{"compound": "Ni4CuAgPb2", "space_group": "Pmm2", "system": "1/1 SL", "method": "MACE-MPA-0 (machine-learned potential)", "enthalpy of formation [eV atom⁻¹]": 0.18}
{"compound": "CrFeIrPt", "space_group": "Pmm2", "system": "1/1 SL", "method": "MACE-MPA-0 (machine-learned potential)", "remark": "not the ground state", "Hill shear modulus [GPa]": 108.9, "Young's modulus E in the Hill approximation [GPa]": 277.5, "isotropic Poisson ratio (VRH)": 0.274, "polycrystalline P-wave velocity [km s⁻¹]": 4.804, "v_t (polycrystal) [km s⁻¹]": 2.680, "Debye temperature from elastic constants [K]": 372.6}
{"compound": "Co2Cu3Pd3", "space_group": "Pmmm", "system": "1/1 SL", "method": "GGA-PBEsol", "enthalpy of formation [eV atom⁻¹]": 0.07}
{"compound": "Hf4Co2NiPd", "space_group": "Pmm2", "system": "2 + 2 superlattice", "method": "r2SCAN meta-GGA", "calculated E_gap [eV]": 0.00}